Calculations on a Mo3Cr4(110) slab in I4/mmm (4.2 Å thick film) with PET-OMat-S (machine-learned potential) yield a surface energy γ of 2.71 J/m^2.
Calculations on a Pt2Ni3Al5(101) slab in P4/mmm (5.8 Å thick film) with r2SCAN+rVV10 yield a surface energy γ of 2.34 J/m^2.
With HSE06, we obtain for a Ti2TaFe(110) slab in P4/mmm (12.6 Å thick film) (remark: doubtful: it includes the strain energy of another functional's geometry) a surface energy γ of 2.48 J/m^2.
Calculations on an Y3ScAg2(101) slab in P4/mmm (13.6 Å thick film) with r2SCAN+SOC (remark: doubtful: it includes the strain energy of another functional's geometry) yield a surface energy γ of 1.19 J/m^2.
Calculations on a RbK3Na2As2(11-20) slab in P3m1 (13.3 Å thick film) with HSE06 yield a surface energy γ of 0.32 J/m^2.
Calculations on a RbAgInCl6(100) slab in C2 (10.4 Å thick film) with PET-OMat-S (machine-learned potential) yield a surface energy γ of 0.09 J/m^2.
Calculations on the (010) surface of Mo2C in Pnnm (10.4 Å film) with PET-MAD-S 1.6 (machine-learned potential) yield a surface energy γ of 2.96 J/m^2.
Calculations on a Pt2Cu(0001) slab in P6_3/mmc (19.7 Å thick film) with SCAN+rVV10 (remark: doubtful: it includes the strain energy of another functional's geometry) yield a surface energy γ of 1.42 J/m^2.
With HSE06, we obtain for the (11-20) surface of Tl3OAt in P63/mmc (10.8 Å film) a surface energy γ of 0.10 J/m^2.
Calculations on an Ir2MnTe6(010) slab in C2/m (7.9 Å thick film) with r2SCAN yield a surface energy γ of 0.79 J/m^2.
Calculations on the (010) surface of PtAg3 in C2/m (7.1 Å film) with r2SCAN yield a surface energy γ of 1.25 J/m^2.
Calculations on the (11-20) surface of Zr3O in P6322 (14.0 Å film) with BEEF-vdW (remark: doubtful: it includes the strain energy of another functional's geometry) yield a surface energy γ of 2.17 J/m^2.
Calculations on a Co5GeSi4(110) slab in P4/m (18.1 Å thick film) with PBEsol yield a surface energy γ of 1.08 J/m^2.
With PET-MAD-S 1.6 (machine-learned potential), we obtain for the (100) surface of CrB-type ScSi in Cmcm (4.0 Å film) a surface energy γ of 1.89 J/m^2.
Calculations on a TiCo2P2(11-20) slab in P-3m1 (5.4 Å thick film) with r2SCAN yield a surface energy γ of 2.07 J/m^2.
Calculations on a Cd4AsSe2I(100) slab in I-42m (15.6 Å thick film) with r2SCAN yield a surface energy γ of 0.40 J/m^2.